With r2SCAN, we obtain for Mo2RuPtSi2 [Pmc21] (1 + 1 superlattice) an E_f of -0.5 eV/atom.

Calculations on cubic Laves phase LaOs2 with PET-MAD-S 1.6 (machine-learned potential) yield an E_f of 0.0 eV/atom.

In experiments on TaAl3 (I4/mmm), the formation enthalpy is -0.283 eV/atom (298 K). With RPA@r²SCAN, we obtain for D022 TaAl3 an E_f of -0.4 eV/atom.

Calculations on orthorhombic TiTa [No. 59] with LDA (remark: doubtful: it includes the strain energy of another functional's geometry) yield an E_f of 0.1 eV/atom.

Calculations on rhombohedral ordered InTe0.5Se0.5 [No. 160] with PET-OMat-S (machine-learned potential) yield an E_f of -0.3 eV/atom.

With LAK, we obtain for trigonal MgYAu2Zn2 [No. 164] (remark: doubtful: it includes the strain energy of another functional's geometry) an E_f of -0.5 eV/atom.

With SevenNet-0 (machine-learned potential), we obtain for CoIn2 [P4/mmm] an E_f of 0.0 eV/atom.

With r²SCAN+D3(BJ)-ATM, we obtain for rhombohedral Hf3Nb3Sn2 [No. 148] (superlattice with a 2 + 2 repeat) an E_f of -0.3 eV/atom.

Calculations on tetragonal LaYMgGa [No. 99] with WC (remark: doubtful: it includes the strain energy of another functional's geometry) yield an E_f of -0.3 eV/atom.

With r²SCAN+rVV10, we obtain for cubic Nb3Co [No. 223] an E_f of 0.0 eV/atom.

With MS-B86bl, we obtain for trigonal Hf6CN [No. 149] (remark: doubtful: it includes the strain energy of another functional's geometry) an E_f of -0.7 eV/atom.

Calculations on monoclinic Lu2NiIrAl4 [No. 12] (superlattice with a 2 + 2 repeat) with MACE-MPA-0 (machine-learned potential) yield an E_f of -0.8 eV/atom.

With PBEsol+D3(BJ)-ATM, we obtain for trigonal TiNbC [No. 156] (superlattice with a 3 + 3 repeat) an E_f of -0.6 eV/atom.

With PBEsol, we obtain for monoclinic ordered KIn0.5Ga0.5S2 [No. 5] (superlattice with a 1 + 1 repeat) an E_f of -0.9 eV/atom.

Calculations on trigonal ordered PdPtSi0.5Ge0.5 [No. 156] (superlattice with a 2 + 2 repeat) with PET-OMat-S (machine-learned potential) yield an E_f of -0.6 eV/atom.

Calculations on CaCoRuSiGe [P4mm] (1 + 1 superlattice) with r2SCAN yield an E_f of -0.5 eV/atom.

Calculations on Rb2SrCaAsP [Pm] (2 + 2 superlattice) with PBEsol yield an E_f of -0.8 eV/atom.

With MACE-MPA-0 (machine-learned potential), we obtain for monoclinic Hf4Mo [No. 12] an E_f of 0.0 eV/atom.

With mBEEF, we obtain for rhombohedral ordered Ga0.5Al0.5O [No. 166] (remark: doubtful: it includes the strain energy of another functional's geometry) an E_f of -2.4 eV/atom.

With PBEsol, we obtain for orthorhombic TaVNi6 [No. 25] (superlattice with a 1 + 1 repeat) an E_f of -0.3 eV/atom.

With r2SCAN, we obtain for SrZrAs2 [P63/mmc] an E_f of -1.4 eV/atom.

Calculations on tetragonal Pt4CoNi [No. 123] (superlattice with a 1 + 1 repeat) with SevenNet-l3i5 (machine-learned potential) yield an E_f of -0.1 eV/atom.

Calculations on tetragonal Hf2Zr2C [No. 123] (superlattice with a 1 + 1 repeat) with PET-OMAD-S (machine-learned potential) yield an E_f of -0.3 eV/atom.

Calculations on Sr3Ca3Zn2 [Pmmm] (1 + 1 superlattice) with SevenNet-l3i5 (machine-learned potential) yield an E_f of -0.1 eV/atom.

Experiment gives CeS2 (phase not stated) a formation enthalpy of -146.3 kcal/mol, or -2.115 eV/atom (298 K). Calculations on cubic CeS2 [No. 225] with MS-PBEl yield an E_f of -1.8 eV/atom.

With RPA@r²SCAN, we obtain for CaMg2Se3 [P-3m1] an E_f of -1.8 eV/atom.

Calculations on orthorhombic HfSnPb [No. 38] (superlattice with a 1 + 1 repeat) with r2SCAN yield an E_f of 0.0 eV/atom.

With PBEsol, we obtain for orthorhombic KAgBr2 [No. 47] (superlattice with a 3 + 3 repeat) an E_f of -1.1 eV/atom.

With PET-OMAD-S (machine-learned potential), we obtain for monoclinic ordered In0.5Ga0.25Al0.25Sb0.5As0.5 [No. 8] (superlattice with a 2 + 2 repeat) an E_f of -0.2 eV/atom.

Calculations on chalcopyrite MgGeSb2 with r2SCAN yield an E_f of -0.1 eV/atom.

Calculations on cubic NiGe2 [No. 225] with RPA@r²SCAN yield an E_f of -0.1 eV/atom.

With MACE-MPA-0 (machine-learned potential), we obtain for trigonal K6OSe2 [No. 164] an E_f of -1.1 eV/atom.